Simulation summary

Task: estimate the HISS result for Si dangling bond with two Si and one O back bonds near the Si(001)/Al2O3 interface (0.6 Å into the Si from interface 1, the upper (001) face of Si against Al2O3, total charge 0, reaction: Si-H + NH3 → Si-NH2 + H2) (remark: one path at one site in one model; the bonds that change differ from those named; not checked against measurements).
Answer: energy of the initial state relative to the neutral passivated site alone and NH3 in the gas 0.32 eV and energy of the transition state relative to the neutral passivated site alone and NH3 in the gas 1.50 eV